Computed values

formula & system & method & closest nonbonded contact between adsorbate N and surface Ti [Å] & largest change in F-N bond length on adsorption [Å] \\
\hline
NF$_3$ adsorbate on a fluorinated anatase TiO$_2$(101) slab with 5.2 nm⁻² terminal F and 5.2 nm⁻² bridging F & molecular adsorption, coverage 0.86 nm⁻² & r²SCAN+rVV10 & 3.81 & -0.005 \\